First-principles data

InGaZnO₄ (amorphous, low density, 5.53 g/cm³), O atom (bonded to 2 In and 2 Zn; 3.55 Å from the defect) at interstitial H (charge +1; as a hydroxyl; nearest metals Zn at 2.5 Å, Ga at 2.7 Å, In at 2.8 Å, Zn at 2.9 Å and Zn at 3.0 Å); r2SCAN meta-GGA (remark: such values missed their lab check; a learned potential made the glass); quadrupole coupling C_Q of ¹⁷O: 1.25 MHz; field-gradient asymmetry η: 0.89